First-principles data

| Compound | Case | Functional | Remark | Shortest pseudocubic lattice parameter [Å] | Intermediate pseudocubic lattice parameter [Å] | max(apc, bpc, cpc) [Å] |
|---|---|---|---|---|---|---|
| 3.12 cat.% Mg-doped tetragonal Hf0.5Zr0.5O2 (P42/nmc) with 1.56% compensating plus 3.12% uncompensated vacancies on the O sites | relaxed lattice parameters and positions (zero stress), one Zr16Hf15MgO61 SQS, no configurational averaging | r2SCAN+rVV10 | not checked against measurements; the tetragonal cell is distorted, and is tetragonal only on average | 5.069 | 5.080 | 5.154 |
| polar o-ZrO2 with 3.12% of the cations replaced by Sr and 1.56% of the O sites left vacant as compensation | +2% biaxial strain relative to the polar phase's (111) plane, lowest-energy orientation for this phase, one Zr31SrO63 SQS cell | r2SCAN | not checked against measurements | 5.118 | 5.152 | 5.343 |
| monoclinic Hf0.5Zr0.5O2, space group P21/c, doped with scandium (18.8% of cation sites) and containing 4.69% compensating oxygen vacancies | relaxed lattice parameters and positions (zero stress), one Hf13Zr13Sc6O61 SQS, no configurational averaging | LDA | not checked against measurements | 5.086 | 5.104 | 5.230 |
| antipolar orthorhombic (Pbca) Hf0.5Zr0.5O2 with Al on 18.8% of the cation sites and compensating vacancies on 4.69% of the O sites | stress-free, one quasi-random Hf13Zr13Al6O61 cell | LDA | not checked against measurements | 4.952 | 4.969 | 5.093 |
| monoclinic (P21/c) Hf0.5Zr0.5O2 with Ti on 6.25% of the cation sites | clamped to the polar phase's (001) plane at 0% biaxial strain, in its own lowest orientation, one quasi-random Hf15Zr15Ti2O64 cell | PBEsol | not checked against measurements | 5.014 | 5.234 | 5.253 |
| monoclinic ZrO2, space group P21/c, doped with bismuth (12.5% of cation sites) and containing 3.12% compensating oxygen vacancies | relaxed lattice parameters and positions (zero stress), one Zr28Bi4O62 SQS, no configurational averaging | r2SCAN+rVV10 | not checked against measurements; the monoclinic phase is strongly distorted | 5.196 | 5.223 | 5.422 |
| t-phase ZrO2 (P42/nmc) with 6.25% Al (cation-site basis) and 1.56% compensating O vacancies (O-site basis) | -2% biaxial strain relative to the polar phase's (001) plane, lowest-energy orientation for this phase, one Zr30Al2O63 SQS cell | r2SCAN | not checked against measurements | 4.953 | 5.122 | 5.171 |
| t-phase (P42/nmc) ZrO2 with Gd and Ti dopants on 12.5% and 6.25% of the cation sites and compensating vacancies on 3.12% of the O sublattice | relaxed lattice parameters and positions (zero stress), one Zr26Gd4Ti2O62 SQS, no configurational averaging | r2SCAN | not checked against measurements | 5.120 | 5.148 | 5.186 |
| t-phase ZrO2 (P42/nmc) with 6.25% Be (cation-site basis) and 3.12% compensating O vacancies (O-site basis) | relaxed lattice parameters and positions (zero stress), one Zr30Be2O62 SQS, no configurational averaging | LDA | not checked against measurements | 5.024 | 5.026 | 5.081 |
| m-phase HfO2 (P21/c) containing lanthanum at 6.25% and niobium at 6.25% of all cations | relaxed lattice parameters and positions (zero stress), one Hf28La2Nb2O64 SQS, no configurational averaging | r2SCAN+rVV10 | not checked against measurements | 5.124 | 5.219 | 5.278 |
| monoclinic (P21/c) Hf0.5Zr0.5O2 with Sc on 12.5% of the cation sites and Ta on 12.5% of the cation sites | stress-free, one quasi-random Hf12Zr12Sc4Ta4O64 cell | PBEsol | not checked against measurements | 5.084 | 5.168 | 5.256 |
| tetragonal P42/nmc HfO2 co-doped with Ta on 3.12% of cation sites and N on 1.56% of anion sites | relaxed lattice parameters and positions (zero stress), one Hf31TaO63N SQS, no configurational averaging | r2SCAN | not checked against measurements; the tetragonal cell is distorted, and is tetragonal only on average | 5.067 | 5.092 | 5.236 |
| antipolar orthorhombic (Pbca) Hf0.5Zr0.5O2 with La on 3.12% of the cation sites, Al on 3.12% of the cation sites and compensating vacancies on 1.56% of the O sites | stress-free, one quasi-random Hf15Zr15LaAlO63 cell | PBEsol | not checked against measurements | 5.007 | 5.067 | 5.227 |
| tetragonal (P42/nmc) ZrO2 with Sc on 6.25% of the cation sites and compensating vacancies on 1.56% of the O sites | clamped to the polar phase's (001) plane at 0% biaxial strain, in its own lowest orientation, one quasi-random Zr30Sc2O63 cell | PBEsol | not checked against measurements | 5.050 | 5.059 | 5.246 |
| antipolar o-Hf0.5Zr0.5O2 (Pbca) doped with 12.5 cat.% Nb and with N on 6.25% of the anion sites | relaxed lattice parameters and positions (zero stress), one Hf14Zr14Nb4O60N4 SQS, no configurational averaging | r2SCAN+rVV10 | not checked against measurements | 4.992 | 5.059 | 5.226 |
| m-phase Hf0.5Zr0.5O2 (P21/c) containing lanthanum at 6.25% and phosphorus at 6.25% of all cations | relaxed lattice parameters and positions (zero stress), one Hf14Zr14La2P2O64 SQS, no configurational averaging | r2SCAN | not checked against measurements | 5.192 | 5.214 | 5.397 |